{"formula": "Y4SbSe3", "sg": "I4/mmm", "xc": "r2SCAN+rVV10", "EFG Vzz (Sb) [×10²¹ V/m²]": 1.47, "electric field gradient asymmetry η at the antimony nucleus": 0.00, "magnitude of the Sb quadrupole coupling constant [MHz]": 19.4, "max. NQR freq. (Sb) [MHz]": 5.81}
{"formula": "Sm2O2S", "sg": "P-3m1", "xc": "r²SCAN", "EFG Vzz (O) [×10²¹ V/m²]": -1.41, "electric field gradient asymmetry η at the oxygen nucleus": 0.00, "magnitude of the O quadrupole coupling constant [MHz]": 0.871, "max. NQR freq. (O) [MHz]": 0.261, "EFG Vzz (S) [×10²¹ V/m²]": 1.28, "electric field gradient asymmetry η at the sulfur nucleus": 0.00}
{"formula": "TcCeAsN", "sg": "P4/nmm", "xc": "r²SCAN", "EFG Vzz (Tc) [×10²¹ V/m²]": 4.18, "electric field gradient asymmetry η at the technetium nucleus": 0.00, "magnitude of the Tc quadrupole coupling constant [MHz]": 13.0, "max. NQR freq. (Tc) [MHz]": 2.17, "EFG Vzz (As) [×10²¹ V/m²]": -3.96, "electric field gradient asymmetry η at the arsenic nucleus": 0.00}
{"formula": "Na2AgTiF8", "sg": "Cmmm", "xc": "r²SCAN", "EFG Vzz (Ti) [×10²¹ V/m²]": 2.14, "electric field gradient asymmetry η at the titanium nucleus": 0.68, "magnitude of the Ti quadrupole coupling constant [MHz]": 12.8, "max. NQR freq. (Ti) [MHz]": 2.60}
{"formula": "BiCaSr2N", "sg": "P4/mmm", "xc": "r2SCAN+rVV10", "EFG Vzz (Sr) [×10²¹ V/m²]": -18.3, "electric field gradient asymmetry η at the strontium nucleus": 0.03, "magnitude of the Sr quadrupole coupling constant [MHz]": 135, "max. NQR freq. (Sr) [MHz]": 22.5, "EFG Vzz (Ca) [×10²¹ V/m²]": -10.3, "electric field gradient asymmetry η at the calcium nucleus": 0.00}
{"formula": "Zn7V3O12(SO4)(OH)3", "sg": "P63mc", "xc": "r²SCAN", "EFG Vzz (V) [×10²¹ V/m²]": -3.80, "electric field gradient asymmetry η at the vanadium nucleus": 0.60, "magnitude of the V quadrupole coupling constant [MHz]": 4.78, "max. NQR freq. (V) [MHz]": 0.984, "EFG Vzz (H) [×10²¹ V/m²]": 4.09, "electric field gradient asymmetry η at the hydrogen nucleus": 0.00}
{"formula": "ZnAu3Mg2Y3", "sg": "Amm2", "xc": "r²SCAN", "EFG Vzz (Mg) [×10²¹ V/m²]": 0.35, "electric field gradient asymmetry η at the magnesium nucleus": 0.52, "magnitude of the Mg quadrupole coupling constant [MHz]": 1.67, "max. NQR freq. (Mg) [MHz]": 0.478, "EFG Vzz (Zn) [×10²¹ V/m²]": 0.53, "electric field gradient asymmetry η at the zinc nucleus": 0.02}
{"formula": "Zn10Ni2La", "sg": "Fmmm", "xc": "r²SCAN", "EFG Vzz (La) [×10²¹ V/m²]": -9.42, "electric field gradient asymmetry η at the lanthanum nucleus": 0.83, "magnitude of the La quadrupole coupling constant [MHz]": 46.9, "max. NQR freq. (La) [MHz]": 9.31, "EFG Vzz (Ni) [×10²¹ V/m²]": -2.10, "electric field gradient asymmetry η at the nickel nucleus": 0.63}
{"formula": "RhCoTe6", "sg": "R-3", "xc": "r²SCAN", "EFG Vzz (Co) [×10²¹ V/m²]": -0.82, "electric field gradient asymmetry η at the cobalt nucleus": 0.00, "magnitude of the Co quadrupole coupling constant [MHz]": 8.35, "max. NQR freq. (Co) [MHz]": 1.79, "EFG Vzz (Rh) [×10²¹ V/m²]": -2.31, "electric field gradient asymmetry η at the rhodium nucleus": 0.00}
{"formula": "Na2PSe2S", "sg": "C2/m", "xc": "r2SCAN+rVV10", "EFG Vzz (P) [×10²¹ V/m²]": -0.49, "electric field gradient asymmetry η at the phosphorus nucleus": 0.78, "EFG Vzz (Se) [×10²¹ V/m²]": 47.7, "electric field gradient asymmetry η at the selenium nucleus": 0.16, "EFG Vzz (S) [×10²¹ V/m²]": 19.6, "electric field gradient asymmetry η at the sulfur nucleus": 0.15}
{"formula": "Zn4Ni9Sr", "sg": "I4/mcm", "xc": "r²SCAN", "EFG Vzz (Sr) [×10²¹ V/m²]": -2.43, "electric field gradient asymmetry η at the strontium nucleus": 0.00, "magnitude of the Sr quadrupole coupling constant [MHz]": 17.9, "max. NQR freq. (Sr) [MHz]": 2.98, "EFG Vzz (Zn) [×10²¹ V/m²]": -3.72, "electric field gradient asymmetry η at the zinc nucleus": 0.27}
{"formula": "As2Te2S", "sg": "R-3m", "xc": "r2SCAN+rVV10", "EFG Vzz (S) [×10²¹ V/m²]": -0.147, "electric field gradient asymmetry η at the sulfur nucleus": 0.00, "magnitude of the S quadrupole coupling constant [MHz]": 0.247, "max. NQR freq. (S) [MHz]": 0.124}
{"formula": "Al3W2Sc4C3", "sg": "C2/c", "xc": "r²SCAN", "EFG Vzz (W) [×10²¹ V/m²]": 11.9, "electric field gradient asymmetry η at the tungsten nucleus": 0.79}
{"formula": "Ga6Zn6Ca", "sg": "Immm", "xc": "r²SCAN", "EFG Vzz (Ca) [×10²¹ V/m²]": 0.03}
{"formula": "Nb2Cu", "sg": "P4/nmm", "xc": "r²SCAN", "EFG Vzz (Cu) [×10²¹ V/m²]": 1.20, "electric field gradient asymmetry η at the copper nucleus": 0.00, "magnitude of the Cu quadrupole coupling constant [MHz]": 6.38, "max. NQR freq. (Cu) [MHz]": 3.19}
{"formula": "Tl2Rb3O4", "sg": "C2/c", "xc": "r²SCAN", "EFG Vzz (Tl) [×10²¹ V/m²]": -20.0, "electric field gradient asymmetry η at the thallium nucleus": 0.75}
{"formula": "Mn4TaSc", "sg": "R3m", "xc": "r²SCAN", "EFG Vzz (Sc) [×10²¹ V/m²]": -1.13, "electric field gradient asymmetry η at the scandium nucleus": 0.00, "magnitude of the Sc quadrupole coupling constant [MHz]": 6.00, "max. NQR freq. (Sc) [MHz]": 1.28, "EFG Vzz (Ta) [×10²¹ V/m²]": -7.78, "electric field gradient asymmetry η at the tantalum nucleus": 0.00}
{"formula": "MoSr3O6", "sg": "C2/m", "xc": "r²SCAN", "EFG Vzz (Mo) [×10²¹ V/m²]": -1.19, "electric field gradient asymmetry η at the molybdenum nucleus": 0.87, "magnitude of the Mo quadrupole coupling constant [MHz]": 0.631, "max. NQR freq. (Mo) [MHz]": 0.170}
{"formula": "CuAgSr2Se2F2", "sg": "P-4m2", "xc": "r²SCAN", "EFG Vzz (Cu) [×10²¹ V/m²]": -0.48, "electric field gradient asymmetry η at the copper nucleus": 0.00, "magnitude of the Cu quadrupole coupling constant [MHz]": 2.57, "max. NQR freq. (Cu) [MHz]": 1.29, "EFG Vzz (Se) [×10²¹ V/m²]": 5.31, "electric field gradient asymmetry η at the selenium nucleus": 0.33}
{"formula": "C8H7N3O", "sg": "P21/c", "xc": "r2SCAN+rVV10", "EFG Vzz (O) [×10²¹ V/m²]": 14.3, "electric field gradient asymmetry η at the oxygen nucleus": 0.52, "magnitude of the O quadrupole coupling constant [MHz]": 8.85, "max. NQR freq. (O) [MHz]": 2.53}
{"formula": "MnZn3Se4", "sg": "I-42m", "xc": "r²SCAN", "EFG Vzz (Mn) [×10²¹ V/m²]": -0.012, "electric field gradient asymmetry η at the manganese nucleus": 0.20, "magnitude of the Mn quadrupole coupling constant [MHz]": 0.098, "max. NQR freq. (Mn) [MHz]": 0.029, "EFG Vzz (Se) [×10²¹ V/m²]": -6.53, "electric field gradient asymmetry η at the selenium nucleus": 0.10}
{"formula": "Ir6RhMn", "sg": "P4/mmm", "xc": "r²SCAN", "EFG Vzz (Mn) [×10²¹ V/m²]": -0.52, "electric field gradient asymmetry η at the manganese nucleus": 0.00, "magnitude of the Mn quadrupole coupling constant [MHz]": 4.12, "max. NQR freq. (Mn) [MHz]": 1.24, "EFG Vzz (Rh) [×10²¹ V/m²]": 0.55, "electric field gradient asymmetry η at the rhodium nucleus": 0.00}
{"formula": "double perovskite NbInCa2O6", "xc": "r²SCAN", "EFG Vzz (Ca) [×10²¹ V/m²]": -2.49, "electric field gradient asymmetry η at the calcium nucleus": 0.41, "magnitude of the Ca quadrupole coupling constant [MHz]": 2.46, "max. NQR freq. (Ca) [MHz]": 0.517, "EFG Vzz (In) [×10²¹ V/m²]": -2.01, "electric field gradient asymmetry η at the indium nucleus": 0.94}
{"formula": "orthorhombic perovskite TaNaO3", "sg": "Pnma", "xc": "r²SCAN", "EFG Vzz (Na) [×10²¹ V/m²]": -0.61, "electric field gradient asymmetry η at the sodium nucleus": 0.78, "magnitude of the Na quadrupole coupling constant [MHz]": 1.52, "max. NQR freq. (Na) [MHz]": 0.835, "EFG Vzz (Ta) [×10²¹ V/m²]": 1.79, "electric field gradient asymmetry η at the tantalum nucleus": 0.52}